Computed values

## monoclinic zirconia [P2₁/c], (010) facet, 10.4 Å film
DFT-PBEsol results
nearest-neighbor distance averaged over all atoms: 2.027 angstrom
geometric slab thickness excluding atomic radii: 9.402 angstrom
closest atom–atom distance: 1.908 angstrom

## rock-salt zirconium nitride [Fm3̄m], (001) facet, 6.9 Å film
DFT-PBE results
nearest-neighbor distance averaged over all atoms: 2.235 angstrom
geometric slab thickness excluding atomic radii: 4.756 angstrom
closest atom–atom distance: 2.164 angstrom

## delta-GaSe [P63mc], sheet, 1 layer
r²SCAN+D3(BJ) results
nearest-neighbor distance averaged over all atoms: 2.446 angstrom
out-of-plane distance between the outermost atoms: 4.756 angstrom
cell parameter a: 3.751 angstrom

## Cu2SnS3 [Cc], (010) surface, 17.4 Å film
DFT-PBE results
nearest-neighbor distance averaged over all atoms: 2.318 angstrom
geometric slab thickness excluding atomic radii: 15.80 angstrom
closest atom–atom distance: 2.220 angstrom